We ran r2SCAN+rVV10 on Mg_5 adsorbed on pristine β-Si3N4(0001) (most stable isomer not lying flat on the surface) (remark: an atom lies within the surface; the surface is metastable, as it has a lower form) and found that its r_min(Mg-Mg) within the cluster is 3.20 Å, its distance to the nearest surface N atom is 2.06 Å, its net atomic charge summed over the cluster, Bader method is 6.65 e, its Hirshfeld-partitioned net spin moment on the supported cluster is 0.1 μB and its cluster–substrate binding energy excluding the relaxation of the detached cluster (positive = bound) is 13.89 eV. We ran r2SCAN+rVV10 on a cluster of 3 Mg atoms on adsorbate-free Ge(100) in the p(2×2) buckled-dimer reconstruction (lowest-energy flat-lying configuration) (remark: may include a change of the surface itself; the flat form isn't level) and found that its r_min(Mg-Mg) within the cluster is 2.96 Å, its distance to the nearest surface Ge atom is 2.65 Å, its Hirshfeld-partitioned net spin moment on the supported cluster is 0.0 μB and its cluster–substrate binding energy excluding the relaxation of the detached cluster (positive = bound) is 5.50 eV.